crystal, case, method, remark, result
a free-standing (001) film of 6 cation layers cut from polar orthorhombic (Pca21) ZrO2, "polar axis c, with 1 HCl taken up on each face per 27 Å² cell, faces named by its polarization as cut", one-shot HSE06 on r2SCAN+rVV10 orbitals and geometries, "not checked against measurements; the film left that phase as it relaxed, and what it became depends on the search; rough, as the bare film leaves this phase", "energy change from the bare film (per HCl taken up, negative if favorable) -1.523 eV"
free-standing (001) slab of polar orthorhombic (Pca21) Hf0.5Zr0.5O2 with 8 cation layers, "P along c, Hf and Zr ordered on alternate planes, 1×2 in-plane supercell, transfer of 1 O²⁻ per 53 Å² from the negative side to the positive side", LDA on r2SCAN+rVV10 geometries, "not checked against measurements; rough, as the bare film leaves this phase", "energy change from the bare film (per pair of charges put on the faces, negative if favorable) 0.822 eV"
free-standing cubic (P-43m) HfO2(111) slab with 5 cation layers, H2O coverage of 2 per 44 Å² on each side, r2SCAN on r2SCAN+rVV10 geometries, "the same calculation in r2SCAN+rVV10 missed its lab check; the film left that phase as it relaxed, and what it became depends on the search; the bare film was held to its symmetry", "energy change from the bare film (per H2O taken up, negative if favorable) -1.590 eV"
freestanding GaN thin film with (0001) orientation and 3 cation layers derived from the wurtzite structure (P63mc), "2×2 periodicity, ion pairs adsorbed at 3 per 35 Å², OH⁻ on the positive side and H⁺ on the negative side", r2SCAN on r2SCAN+rVV10 geometries, "not checked against measurements; rough, as the bare film leaves this phase", "energy change from the bare film (per pair of charges put on the faces, taking up H2O, negative if favorable) -2.529 eV"